Calculated properties

| Crystal | Space group | Method | Surface energy [J/m²] |
|---|---|---|---|
| CaAu5 (110) surface | #216 | r2SCAN | 0.8 |
| PrIn2Bi (001) surface | #123 | r2SCAN | 0.6 |